Computed values

According to rev-vdW-DF2//r2SCAN+rVV10, the reaction O(surface) + 2 HF(g) → 2 F(surface) + H2O(g) on rearranged form of fluorinated rutile TiO2(110), with terminal F and bridging F, after replacing 5.2 O per nm² by 2 F each (surface area of 1.15 nm² per cell) (remark: not checked against measurements; a rebuilt layer, which a real surface needn't reach; sensitive to the slab's thickness) has an integral reaction energy at this coverage, averaged from zero coverage of -0.84 eV and an interval-averaged reaction energy (coverage from 3.5/nm² to the current coverage) of -0.96 eV.
According to HSE06//r2SCAN+rVV10, the reaction S(surface) + O2(g) → 2 O(surface) + 1/2 S2(g) on monolayer MoS2, after replacing 11.5 S per nm² by 2 O each (1.40 nm² cell) (remark: not checked against measurements; a rebuilt layer, which a real surface needn't reach) has an integral reaction energy at this coverage, averaged from zero coverage of -1.43 eV.
According to RPBE//r2SCAN+rVV10, the reaction HF(g) → HF(surface, split or whole) on 2.7 nm⁻² HF adsorbed on β-Si₃N₄(0001) with 6.0 nm⁻² NH₂ and 6.0 nm⁻² NH (surface area of 1.50 nm² per cell) (remark: not checked against measurements) has an integral reaction energy at this coverage, averaged from zero coverage of -0.93 eV and an interval-averaged reaction energy (coverage from 1.3/nm² to the current coverage) of -0.99 eV.
At the RPBE//r2SCAN+rVV10 level, the reaction HF(g) → HF(surface, split or whole) on F-containing a-SiO₂ with 1.4 HF/nm² adsorbed (rearranged structure) (surface area of 1.45 nm² per cell) (remark: not checked against measurements; a rebuilt layer, which a real surface needn't reach; one patch of a glass that a learned potential made) shows an integral reaction energy at this coverage, averaged from zero coverage of -0.73 eV and an interval-averaged reaction energy (coverage from 0.7/nm² to the current coverage) of -0.56 eV.